First-principles data

Crystal  Symmetry  System  Method  Result  expt.
cubic ordered GaSb0.75As0.25  P-43m, no. 215  -  r²SCAN+rVV10, harmonic  r2SCAN+vdW rms vibrational amplitude of Sb per Cartesian direction at 298 K 0.0947 Å  -
tetragonal Ti2ON  P4/mmm, no. 123  -  r²SCAN+DMFT at 600 K with no U on the anions, paramagnetic  lowest plasmon energy ħω_p from DMFT (highest-conductivity or averaged polarization) 3.47 eV  -
monoclinic RbNbO(P2O7)  P2_1/c, no. 14  -  r²SCAN  electronic dielectric constant 2.73; lowest zone-centre optical mode frequency 27 cm⁻¹; highest Γ-point phonon frequency including LO–TO splitting 1316 cm⁻¹  -
monoclinic PbAl4O8  C2/m, no. 12  -  HSE06  magnetic moment per atom 0.00 μ_B/atom  -
ScTi2N2  Immm  -  r²SCAN  bulk elastic modulus 181 GPa  -
tetragonal Ba3FeMoO7  I4mm, no. 107  -  PBEsol+U, on the structure from r²SCAN+U  electronic dielectric constant 5.73  -
orthorhombic Co3B  Pnma, no. 62  -  r²SCAN  mass density 8.43 g/cc; formation energy with respect to competing phases 39 meV atom⁻¹; E_coh per atom 5.20 eV/atom; density of states at the Fermi level 0.78 per eV per atom  density 8.131 g/cm³ (X-ray)
SrCa2WN4  Pbca  -  r²SCAN  optical dielectric constant calculated with r2SCAN 4.86  -
weberite-type Sm3TaO7  C222_1, no. 20  -  r²SCAN, static, by perturbation theory  max. static d_eff (all polarizations parallel) 0.18 pm/V; powder-averaged static SHG coefficient 0.13 pm/V  -
Mg2InPN4  Pmn21  -  r²SCAN  electronic dielectric constant 4.69; lowest zone-centre optical mode frequency 111 cm⁻¹; highest Γ-point phonon frequency including LO–TO splitting 984 cm⁻¹; mean wavenumber of the polar vibrational modes 389 cm⁻¹  -
orthorhombic TeF4  P2_12_12_1, no. 19  -  HSE06+D3  highest zone-centre vibrational wavenumber from HSE06, excluding the LO shift 693 cm⁻¹; strongest IR line intensity normalized to the sum of all IR intensities, calculated with HSE06 13 %; HSE06 IIR of the most intense line 241 km/mol per formula unit; volume-normalised total infrared band strength at the HSE06 level 24.15 km/mol per Å³; HSE06 frequency of the most intense IR mode 159 cm⁻¹  -
monoclinic Zn2Sn2Sb3P  C2, no. 5  -  r²SCAN  optical dielectric constant calculated with r2SCAN 16.33  -
Ti4Cd3  I4/mmm  (112) surface  PBEsol  specific surface energy 1.75 J m-2  -
orthorhombic LaAg10Zn2  Fmmm, no. 69  -  r²SCAN  r2SCAN electron-phonon resistivity at 300 K in the lowest-resistivity direction, including any SOC correction 15.54 uOhm cm  -
orthorhombic CdIn2GeN4  Pmn2_1, no. 31  -  G0W0 from r²SCAN, before the exciton  computed G₀W₀ quasiparticle gap (excitonic effects neglected) 1.37 eV  -
tetragonal PrPdGa3  I-4m2, no. 119  -  r²SCAN  mass density 7.89 g/cc; formation energy with respect to competing phases 37 meV atom⁻¹; density of states at the Fermi level 0.35 per eV per atom  -